{"formula": "hexagonal La2O3", "sg": "P-3m1", "case": "Ge on La's site next to a vacancy of O, charge +1, on the O site with 4 La at 2.37 to 2.45 Å", "xc": "r2SCAN", "remark": "such values missed their lab check, which had only other elements", "initial-state La 3d BE shift vs. pristine bulk (one atom, 3.0 Å from defect center) [eV]": 0.05, "initial-state contribution to the La 3d XPS binding-energy shift from the pristine crystal, averaged over 2 atoms 3.1 Å from the defect centre [eV]": 0.16, "initial-state La 3d BE shift vs. pristine bulk (one atom, 3.8 Å from defect center) [eV]": 0.17, "initial-state ΔBE(La 3d) w.r.t. perfect crystal (one atom at r = 4.0 Å from defect center, 3rd highest value of 3 site types at this r) [eV]": 0.13, "La 3d binding-energy shift from the defect-free crystal in the initial-state approximation (average of 2 atoms 4.0 Å from the defect center, 2nd highest shift of 3 distinct groups at that distance) [eV]": 0.21, "La 3d binding energy shift from the defect-free crystal in the initial-state approximation, for one atom 4.0 Å from the defect centre (highest value of 3 site types at this distance) [eV]": 0.26}
{"formula": "2H-aluminium nitride", "case": "B–Y complex (B_Al–Y_Al), charge 0, atom: B with 3 N at 1.47 to 1.55 Å, part of the defect", "xc": "HSE06 ΔSCF on r²SCAN geometries", "remark": "such values missed their lab check, which had only other elements", "B 1s XPS chemical shift vs. B on the Al site (q = 0) [eV]": -0.14}